First-principles data

r²SCAN gives Hf4Ir4Co2Ni2Al3Ga (space group Fmm2) a density of states within about 0.4 eV of the Fermi energy of 0.409 states/eV per atom, a spin polarization around the Fermi energy of 27.29 % and a maximum local spin moment of 1.402 Bohr magnetons.

GGA-PBEsol predicts that the Sc2N(11-20) surface (space group P63mc) (9.6 Å film) has a calculated band gap of 0.0 eV.

r²SCAN+rVV10 predicts that the Co3PdNi2(11-20) surface (space group P3m1) (3.8 Å film) has a density of states within about 0.2 eV of the Fermi energy of 0.809 states/eV per atom, a spin polarization around the Fermi energy of -68.25 % and a maximum local spin moment of 2.190 Bohr magnetons.

GGA-PBEsol gives the KLiHgF6(11-20) surface (space group P312) (8.1 Å film) (remark: doubtful: the gap is so narrow that the bands may be crossed or inverted) a calculated minimum direct band gap of 0.116 eV.

DFT-LDA predicts that the Ta2NbSi2(100) surface (space group P4/mbm) (10.0 Å film) has a density of states within about 0.2 eV of the Fermi energy of 0.645 states/eV per atom.

HSE predicts that a neutral Cs vacancy in CsKCdSn (space group Amm2) (32-atom cell) (remark: doubtful) has a total spin moment per cell of 1 Bohr magnetons.

r²SCAN predicts that a neutral Va_{Mg} center in MgHgSeTe (space group Pmm2) (32-atom cell) has a mean outward NN displacement Δr around the defect of -0.208 Å and a largest host-atom relaxation distance of 0.326 Å.

GGA-PBEsol predicts that Au substituting for Cu in Zr2CuS4 (space group I41/amd) (1 in 4) has a density of states within about 0.4 eV of the Fermi energy of 0.370 states/eV per atom.

r²SCAN gives an O_{N} center (site 6 of 8) in Ta3Nb5N8 (space group P3m1) (4.17% O) a density of states within about 0.4 eV of the Fermi energy of 0.073 states/eV per atom.

HSE predicts that the (010) surface of CuMoO4-III (space group P-1) (4.8 Å film) (remark: not the ground state; doubtful: two programs disagree under PBEsol) has a maximum local spin moment of 0.776 Bohr magnetons.

N12 gives Cs2LiAgBr4 (space group P4mm) a threshold energy for strong absorption (10 per micrometer) of 4.095 eV, a reflectance R at λ = 589 nm of 9.559 %, a refractive index at 589 nm of 1.895, an Im(ñ) at 589 nm of 0.000, a refractive index at 193 nm of 2.396 and an Im(ñ) at 193 nm of 0.984.

GGA-PBEsol gives the Tl2MnSnCl6(11-20) surface (space group R-3) (14.8 Å film) (remark: not the ground state) a surface energy of 0.1 J/m².